Computed values

Crystal & Space group & System & Functional & Result \\
\hline
copper zinc chloride Cu$_{2}$ZnCl$_{4}$ & No. 111 & in the Cu$_{2}$ZnBr$_{4}$ lattice & HSE & average distance from each atom to its closest neighbor 2.368 Å; mean distance d$_{avg}$ of the 3 nearest atoms from the Cl site 2.411 Å \\
lanthanum aluminum oxide La$_{4}$Al$_{2}$O & No. 139 & in the La$_{4}$Ga$_{2}$O lattice & GGA-PBEsol & average distance from each atom to its closest neighbor 2.696 Å; mean distance d$_{avg}$ of the 9 nearest atoms from the Al site 3.315 Å \\